DFT results

We ran r²SCAN on Ba2Au4In3Sb (P-4m2) and found that its unsigned quadrupole coupling constant (QCC) of Sb is 201 MHz and its highest Sb NQR frequency is 60.2 MHz.